Simulation summary

tetragonal zirconium dioxide was studied in r2SCAN, where its hole mass (in the ab plane) equals 3.8 m_e and its hole mass (along c) equals 0.89 m_e.
Within r2SCAN, Ca₂AgRh₃O₈ (R3m) is found to have a hole mass (in the ab plane) of 3.7 m_e and a hole mass (along c) of 3.8 m_e.